Pt7Cu on top of InP(110) / r2SCAN meta-GGA / interfacial energy -0.31 J/m2